r²SCAN+rVV10 run on Al(OMe)3 adsorbed on α-cristobalite SiO2(101) with 4.9 single silanols per nm², coverage 0.61 × 10¹⁴ cm⁻², molecular state finished: shortest Al(adsorbate)-O(surface) bond length = 1.93 Å, shortest O-H···O hydrogen bond length, from surface H to acceptor O = 1.55 Å, largest change in d(Al–O) from the free to the adsorbed molecule = 0.050 Å, largest change in d(C–O) from the free to the adsorbed molecule = 0.013 Å